Calculated properties

Within transition-state theory on HSE06-D3(BJ)//r²SCAN+rVV10, the reaction O-H* + SiH(NMe2)3 → O-Si(NMe2)3* + H2 (first ligand exchange) on a-SiO₂ surface with an areal OH density of 4.1 × 10¹⁴ cm⁻² (A_cell = 1.45 nm²) (remark: r2SCAN+rVV10 missed its lab check on barriers; one patch of a glass that a learned potential made) is found to have a log10 of the first-order rate constant in s⁻¹ for barrier crossing from the adsorbed state at 100 °C of -10.7, a log10 of the first-order rate constant in s⁻¹ for barrier crossing from the adsorbed state at 200 °C of -5.6, a log10 of the first-order rate constant in s⁻¹ for barrier crossing from the adsorbed state at 300 °C of -2.3 and a log10 of the first-order rate constant in s⁻¹ for barrier crossing from the adsorbed state at 400 °C of 0.1.

The reaction PH2* → PH* + H* (decomposition of an adsorbed fragment; the group's H moves to a surface Si atom that is two bonds from its site, and its P atom bonds to a surface Si atom that is two bonds from its site) at the two atoms of one dimer (Si-PH2 and Si-H) on otherwise clean Si(001)-(2×1) surface (in-plane supercell area 2.36 nm²) was studied in transition-state theory on RPBE//r²SCAN+rVV10 (remark: r2SCAN+rVV10 missed its lab check on barriers; a bare dimer is flat rather than buckled in some state; a spin crossing wasn't calculated), where its common logarithm of the reaction rate constant over the barrier (s⁻¹) at T = 400 °C equals 3.9, its common logarithm of the reaction rate constant over the barrier (s⁻¹) at T = 600 °C equals 6.0, its common logarithm of the reaction rate constant over the barrier (s⁻¹) at T = 800 °C equals 7.2 and its common logarithm of the reaction rate constant over the barrier (s⁻¹) at T = 1000 °C equals 8.1.

Within transition-state theory on HSE06-D3(BJ)//r²SCAN+rVV10 with a ωB97M-V cluster correction, the reaction PH3(g) → PH2* + H* (dissociative adsorption) at two bonded surface atoms (bare Ge and bare Ge) on otherwise H-covered Si(110) (1.25 nm² cell) (remark: r2SCAN+rVV10 missed its lab check on barriers) is found to have a log₁₀ of the first-order rate constant for reaction from the adsorbed state, in s⁻¹, at 800 °C of 7.6 and a log₁₀ of the first-order rate constant for reaction from the adsorbed state, in s⁻¹, at 1000 °C of 8.3.